{"formula": "(100)-oriented Ca1 Ni2 O5 surface", "sg": "Pmmn, orthorhombic", "case": "8.9 Å thin film", "xc": "DFT-r2SCAN", "conduction band minimum below the vacuum level [eV]": 4.26}
{"formula": "Cu2 Mo1 Se4", "sg": "P4̄2m, tetragonal", "case": "nanosheet, 2-layer slab", "xc": "DFT-HSE06", "conduction band minimum below the vacuum level [eV]": 4.21}
{"formula": "(110)-oriented Cl5 Cs4 Tl1 surface", "sg": "I4, tetragonal", "case": "22.7 Å thin film", "xc": "DFT-HSE06", "conduction band minimum below the vacuum level [eV]": 0.68}
{"formula": "(001)-oriented At1 Tl1 surface", "sg": "Fm3̄m, cubic", "case": "7.0 Å thin film", "xc": "HLE17", "remark": "doubtful: the k-points may have missed a band edge, or a crossing of bands", "conduction band minimum below the vacuum level [eV]": 3.09}
{"formula": "(010)-oriented Co1 S4 Zr2 surface", "sg": "Cm, monoclinic", "case": "3.6 Å thin film", "xc": "DFT-HSE06", "conduction band minimum below the vacuum level [eV]": 4.22}
{"formula": "α-AgVO3", "sg": "C2/c", "case": "(001) surface, 10.6 Å film", "xc": "DFT-PBEsol", "conduction band minimum below the vacuum level [eV]": 5.18}
{"formula": "(100)-oriented F4 Pd1 surface", "sg": "Fdd2, orthorhombic", "case": "6.9 Å thin film", "xc": "DFT-HSE06", "conduction band minimum below the vacuum level [eV]": 8.86}
{"formula": "(100)-oriented Al4 As2 P1 Sb1 surface", "sg": "I4̄2m, tetragonal", "case": "11.5 Å thin film", "xc": "PBEsol+D3(BJ)", "conduction band minimum below the vacuum level [eV]": 4.72}